Simulation summary

At the vdW-DF level, a 2D sheet of vanadium selenide (VSe2) in P-3m1 (1L) shows a computed band gap of 0.00 eV.